Computed values

compound & system & functional & remark & r(C–Ga) for the newly formed bond, product [Å] \\
\hline
fluorinated β-Ga2O3(010), with 11.6 F per nm² & ligand transfer F* + Al(C2H5)3 → C2H5* + AlF(C2H5)2, which hands C2H5 to a top Ga atom (originally bonded to 3 F and 2 O), 1.37 nm² cell & r2SCAN+rVV10 & the surface is metastable, as it has a lower form & 1.94 \\
GaF$_3$(01$\bar{1}$2) slab at its fivefold-coordinated site & ligand transfer F* + Si(CH3)4 → CH3* + SiF(CH3)3, which hands CH3 to a top Ga atom (originally bonded to 5 F), 2.01 nm² cell & r2SCAN+rVV10 & - & 1.94 \\